DFT results

| formula | system | functional | remark | ¹⁷O quadrupole coupling constant (C_Q) [MHz] | ηQ |
|---|---|---|---|---|---|
| InGaZnO4 in the amorphous state | O atom (bonded to 1 In, 1 Ga and 2 Zn; to 1 In, 2 Ga and 1 Zn without the defect; 2.18 Å from the defect) at an O vacancy holding one H (charge +1; as H on metal; the missing O was bonded to 1 In, 1 Ga and 2 Zn; nearest metals Ga at 1.9 Å, Zn at 2.3 Å, Zn at 2.4 Å, In at 2.5 Å and Zn at 3.2 Å) | r2SCAN meta-GGA | such values missed their lab check; a learned potential made the glass | 3.30 | 0.45 |